Simulation summary

compound  case  functional  remark  result
bare non-crystalline Al2O3  surface O atom (bonded to H and 2 Al; donating an H bond to O; 0.2 Å below the adsorbate-free surface's top heavy atom) beside reacted EtOH (split into C2H5O (on Al) and H (on O)), adsorption density 0.90 nm⁻²  r2SCAN ΔSCF on r2SCAN+rVV10 geometries  one small patch, and a learned potential made the glass; other products may be lower  core-level O 1s binding energy (from the vacuum level of the adsorbate-free surface, calibrated to one measured line) 537.59 eV; core-level O 1s binding-energy shift (relative to the substrate's own line) 0.72 eV; initial-state part of the O 1s shift (relative to the substrate's own line) 0.20 eV; final-state (screening) part of the O 1s shift (relative to the substrate's own line) 0.52 eV
(101) face of alpha-cristobalite SiO2 carrying 4.9 hydroxyls per square nanometre as single silanols  surface O atom (bonded to Si, and to Ru of the adsorbate; accepting an H bond from O; 0.5 Å below the adsorbate-free surface's top heavy atom) beside the adsorbed product of the step O-Ru(EtCp)* + O3 → O-Ru(EtCpO3)* (earlier: Ru(EtCp)(dmpd) binds at O-H and loses dmpd as Hdmpd; dmpd = 2,4-dimethylpentadienyl), adsorption density 0.61 nm⁻²  HSE06 ΔSCF on r2SCAN+rVV10 geometries  its lab check passed, but had no case like this; the product may have lower forms  core-level O 1s binding energy (from the vacuum level of the adsorbate-free surface, calibrated to one measured line) 536.03 eV; core-level O 1s binding-energy shift (relative to the substrate's own line) -1.92 eV
bare TiO2 anatase (101) surface  O atom (in C9H21O3Ti; bonded to C and Ti, and to Ti of the surface; one of 2 alike) of the adsorbed product of the step Ti(OiPr)4 → Ti(OiPr)3* + OiPr*, adsorption density 0.86 nm⁻²  r2SCAN ΔSCF on r2SCAN+rVV10 geometries  its lab check passed, but had no case like this; the product may have lower forms  core-level O 1s binding energy (from the vacuum level of the adsorbate-free surface, calibrated to one measured line) 537.01 eV; core-level O 1s binding-energy shift (relative to the substrate's own line) 1.43 eV; initial-state part of the O 1s shift (relative to the substrate's own line) 0.68 eV; final-state (screening) part of the O 1s shift (relative to the substrate's own line) 0.75 eV
hydroxylated monoclinic ZrO2(-111), with 4.5 bridging OH per nm²  surface O atom (bonded to 3 Zr, and to Zr of the adsorbate; 0.8 Å below the adsorbate-free surface's top heavy atom) beside intact adsorbed Zr(NMe2)4, coverage 0.75 per nm²  r2SCAN ΔSCF on r2SCAN+rVV10 geometries  its lab check passed, but had no case like this; a bond of the surface opens  core-level O 1s binding energy (from the vacuum level of the adsorbate-free surface, calibrated to one measured line) 534.60 eV; core-level O 1s binding-energy shift (relative to the substrate's own line) -0.06 eV; initial-state part of the O 1s shift (relative to the substrate's own line) 0.04 eV; final-state (screening) part of the O 1s shift (relative to the substrate's own line) -0.10 eV
hydroxylated β-Ga2O3(010) surface with 5.8 terminal and 5.8 bridging OH groups per nm²  surface O atom (bonded to 2 Ga, and to Ga of the adsorbate; 1.7 Å below the adsorbate-free surface's top heavy atom) beside the adsorbed product of the step O-H* + GaEt3 → O-GaEt2* + C2H6, adsorption density 0.73 nm⁻²  PBEsol ΔSCF on r2SCAN+rVV10 geometries  its lab check passed, but had no case like this; the product may have lower forms  core-level O 1s binding energy (from the vacuum level of the adsorbate-free surface, calibrated to one measured line) 535.94 eV; core-level O 1s binding-energy shift (relative to the substrate's own line) 0.17 eV
Ge(100)-(2×1):H,OH with one of each on every dimer and all OH along the same edge of the row  surface O atom (bonded to H and Ge, and to Al of the adsorbate; level with the adsorbate-free surface's top heavy atom) beside the adsorbed product of the step O-H* + AlMe3 → O-AlMe2* + CH4, adsorption density 0.78 nm⁻²  PBEsol ΔSCF on r2SCAN+rVV10 geometries  its lab check passed, but had no case like this; the product may have lower forms  core-level O 1s binding energy (from the vacuum level of the adsorbate-free surface, calibrated to one measured line) 537.20 eV
amorphous Ta2O5 with a surface OH density of 4.7 nm⁻²  surface O atom (bonded to Ta, and to Al of the adsorbate; 1.2 Å below the adsorbate-free surface's top heavy atom) beside the adsorbed product of the step O-H* + O-AlEt2* → (O)2AlEt* + C2H6 (earlier: AlEt3 monomer binds at O-H and loses Et as C2H6), adsorption density 0.79 nm⁻²  PBEsol ΔSCF on r2SCAN+rVV10 geometries  its lab check passed, but had no case like this; one small patch, and a learned potential made the glass; the surface is metastable, as it has a lower form; the product may have lower forms  core-level O 1s binding energy (from the vacuum level of the adsorbate-free surface, calibrated to one measured line) 534.75 eV; core-level O 1s binding-energy shift (relative to the substrate's own line) -0.59 eV
TaN(001)/a-Al2O3/TaN(001) MIM structure with 4.8 added oxygen atoms per nm²  O atom (bonded to 3 Al at 1.79 to 1.97 Å; 2.6 Å from the defect's centre; 3.8 Å into the amorphous Al2O3 from the electrode's outer plane) at F on O's site (2.1 Å into the amorphous Al2O3 from the electrode's outer plane) in a stack  r2SCAN ΔSCF  atoms' shifts narrowly missed their lab check; one small model of the interface; the stack has a lower, rebuilt form; the oxide's binding energies are probably too high  core-level O 1s binding energy (from the Fermi level, calibrated to one measured line) 531.98 eV